DFT results

| crystal | symmetry | functional | result |
|---|---|---|---|
| Ca8Rh3Ag2 | Cmmm, #65 | r2SCAN meta-GGA | electrons per atom (filled shells, Rh 4d) 9.1; band centre from the Fermi level (filled shells, Rh 4d) -1.63 eV; electrons per atom (filled shells, Ag 4d) 9.9; band centre from the Fermi level (filled shells, Ag 4d) -5.20 eV |
| TlPb2Cl5 | P2_1/c, #14 | r²SCAN+rVV10 | electrons per atom (filled shells, Tl 6s) 2.0; band centre from the valence band top (filled shells, Tl 6s) -2.93 eV; electrons per atom (filled shells, Tl 6p) 0.8; electrons per atom (filled shells, Pb 6s) 2.0; band centre from the valence band top (filled shells, Pb 6s) -5.92 eV; electrons per atom (filled shells, Pb 6p) 1.2 |
| CrICl2 | C2/m | r²SCAN+U+rVV10 | electrons per atom (filled shells, Cr 3d) 4.5; band centre from the valence band top (filled shells, Cr 3d) -2.49 eV; electrons per atom (filled shells, I 5p) 5.2; band centre from the valence band top (filled shells, I 5p) -1.43 eV; electrons per atom (filled shells, Cl 3p) 5.4; band centre from the valence band top (filled shells, Cl 3p) -2.98 eV |
| LaRh2In2 | P4/nmm, #129 | r2SCAN meta-GGA | electrons per atom (filled shells, La 5d) 1.9; band centre from the Fermi level (filled shells, La 5d) -2.44 eV; electrons per atom (filled shells, La 4f) 0.2; band centre from the Fermi level (filled shells, La 4f) -1.62 eV; electrons per atom (filled shells, Rh 4d) 8.5; band centre from the Fermi level (filled shells, Rh 4d) -2.14 eV |
| C4H5GdN2O7S | P2_1/c, #14 | r²SCAN+rVV10 | electrons per atom (filled shells, S 3p) 1.2; band centre from the valence band top (filled shells, S 3p) -6.94 eV |
| K2FeF4 | I4/mmm, #139 | r²SCAN+U | electrons per atom (filled shells, K 3p) 6.0; band centre from the valence band top (filled shells, K 3p) -13.52 eV; electrons per atom (filled shells, Fe 3d) 6.2; band centre from the valence band top (filled shells, Fe 3d) -3.29 eV; electrons per atom (filled shells, F 2p) 5.8; band centre from the valence band top (filled shells, F 2p) -4.94 eV |
| AsSe2 | C2/m, #12 | r²SCAN+rVV10 | electrons per atom (filled shells, As 4s) 1.9; band centre from the valence band top (filled shells, As 4s) -10.51 eV; electrons per atom (filled shells, As 4p) 2.8; electrons per atom (filled shells, Se 4p) 4.2; band centre from the valence band top (filled shells, Se 4p) -3.23 eV |
| BaRh4Se8 | C2/m | r2SCAN meta-GGA | electrons per atom (filled shells, Ba 5p) 6.0; band centre from the valence band top (filled shells, Ba 5p) -13.66 eV; electrons per atom (filled shells, Rh 4d) 7.9; band centre from the valence band top (filled shells, Rh 4d) -2.69 eV; electrons per atom (filled shells, Se 4p) 4.4; band centre from the valence band top (filled shells, Se 4p) -3.42 eV |